First-principles data

Compound; Case; Functional; Remark; Shortest S-Cu distance [Å]; Bader charge of the S solute [e]; Expansion normal to the boundary, relative to the clean one [Å]
S-doped Σ5 (001) twist grain boundary of fcc Cu; replacing Cu, 3.13 solute atoms per nm²; r2SCAN; the solute changed the boundary's structure; 2.32; -0.83; 0.03